compound	space group	method	calculated density [g/cm^3]	E_compound − E_competing phases [meV/atom]	cohesive energy [eV per atom]	total density of states (TDOS) at E_F [per eV per atom]
Sc4SnTe4	C2/m	DFT-r2SCAN	5.27	20	4.42	0.12